Computed values

Crystal; Symmetry; Case; Functional; Result
trigonal Cd3BeMg2Te6; P3m1, trigonal; -; DFT-PBEsol; "elastic stiffness constant C13 29.17 GPa; elastic stiffness constant C33 74.57 GPa; elastic stiffness constant C44 12.04 GPa; Poisson's ratio from the Hill-averaged bulk and shear moduli 0.349; longitudinal sound velocity v_l (polycrystalline) 3.453 km/s; v_t (polycrystal) 1.663 km/s"
tetragonal Pd6MnNb; P4/mmm, tetragonal; -; DFT-PBEsol; "elastic stiffness constant C13 161.4 GPa; elastic stiffness constant C33 293.3 GPa; elastic stiffness constant C44 125.2 GPa; highest spin magnetic moment among all atomic sites 4.053 μB; Poisson's ratio from the Hill-averaged bulk and shear moduli 0.302; longitudinal sound velocity v_l (polycrystalline) 5.407 km/s"
rhombohedral SrRaSTe; R3m, rhombohedral; lattice parameters set to BaSrSTe values; DFT-r2SCAN; "elastic stiffness constant C13 35.10 GPa; elastic stiffness constant C33 68.41 GPa; elastic stiffness constant C44 35.61 GPa; Poisson's ratio from the Hill-averaged bulk and shear moduli 0.276; longitudinal sound velocity v_l (polycrystalline) 3.716 km/s; v_t (polycrystal) 2.069 km/s"
trigonal La2CCl2; P-3m1, trigonal; -; r²SCAN+D3(BJ); "elastic stiffness constant C13 15.47 GPa; elastic stiffness constant C33 33.89 GPa; elastic stiffness constant C44 10.35 GPa; Poisson's ratio from the Hill-averaged bulk and shear moduli 0.281"